Task: estimate the r²SCAN result for Er5BS4 [I4/m].
Answer: product λ⟨ω²⟩ of EPC constant and mean square phonon frequency in r2SCAN, with any SOC correction 235 meV² and Allen-Dynes logarithmic average frequency ωln (r2SCAN, any SOC correction included) 18.6 meV